formula  space group  case  experiment  functional  remark  result
BaSrMn2O6  No. 225  -  -  PET-OMat-S (machine-learned potential)  not the ground state  Hill-averaged shear modulus GH 79.90 GPa; E_VRH 193.2 GPa; second-order elastic constant C11 194.6 GPa; second-order elastic constant C12 68.73 GPa; second-order elastic constant C44 93.71 GPa; νH 0.209
ordered Ge0.5Si0.5O2  No. 20  -  -  TPSS  -  theoretical minimum direct band gap 4.518 eV
In2NAs  No. 115  -  -  PBE  -  V/N 22 Å³/atom
ordered Cs0.5K0.5Cl  No. 166  6 GPa  -  GW (G0W0@PBEsol)  -  theoretical E_gap 7.8 eV
ordered AlSe0.5S0.5  No. 156  (0001)-plane biaxial strain: +1.5%  -  r2SCAN+D3(BJ)  -  lattice parameter along the a axis 3.702 Å; lattice parameter c 32.01 Å; calculated density 2.885 g/cm³; average distance from each atom to its closest neighbor 2.389 Å; shortest bond length from Al to its first coordination sphere 2.347 Å; longest Al–X distance (X = first-shell neighbor) 2.575 Å
SnWO5  No. 107  10 GPa  -  r2SCAN  -  V/N 17 Å³/atom
CuZr  Pm-3m  -0.8% uniaxial strain along [110]  -  PBE  -  V/N 17 Å³/atom
W3MoO12  Pmm2  -2.4% biaxial strain in the (001) plane, other dimensions held  -  HSE06@PBE  -  theoretical E_gap 2.0 eV
rutile GeO2  No. 136  -  shear modulus 150.8 GPa (rutile structure, 298 K, isotropic average), Young's modulus 378 GPa (tetragonal, isotropic average), C11 337.2 GPa (rutile structure, 298 K), C13 187.4 GPa (rutile structure, 298 K), C33 599.4 GPa (rutile structure, 298 K), C44 161.5 GPa (rutile structure, 298 K)  PBEsol  -  Hill-averaged shear modulus GH 133.9 GPa; E_VRH 339.1 GPa; second-order elastic constant C11 302.0 GPa; second-order elastic constant C13 174.7 GPa; second-order elastic constant C33 554.6 GPa; second-order elastic constant C44 145.4 GPa
Cu2NCl  No. 115  -  -  SevenNet-l3i5 (machine-learned potential)  doubtful: it relaxed to a cell whose proportions differ from the given one's by over 8%  second-order elastic constant C11 64.92 GPa; second-order elastic constant C12 47.64 GPa; second-order elastic constant C13 56.59 GPa; second-order elastic constant C33 144.8 GPa; second-order elastic constant C44 -4.29 GPa
shandite-type Ni3Sn2S2  -  (11-20)-plane biaxial strain: +2%  -  PET-MAD-S 1.6 (machine-learned potential)  -  strain-induced change in total energy 4.784 meV/atom; average in-plane stress (tensile positive) 2.186 GPa
Co2PtPd  No. 65  [001] axis strained by +2%, remaining dimensions unchanged  -  EAM (force field)  -  uniaxial stress σ (positive in tension) 6.292 GPa
ordered Ta0.5Nb0.5Al3  No. 12  C2/m ordered phase, 83% dissimilar pairs  -  r2SCAN+rVV10  -  density of states N(E) averaged over approximately EF ± 0.4 eV 0.134 states/eV per atom
CoNb3S6  P6322  -  -  SevenNet-0 (machine-learned potential)  -  V/N 17 Å³/atom
Zn5HgSe2Te4  No. 156  -  -  Stillinger-Weber (force field)  -  lowest Γ-point phonon frequency excluding acoustic modes (imaginary reported as negative) 27.75 cm⁻¹
TiGeO4  No. 65  -  -  LDA  -  V/N 10 Å³/atom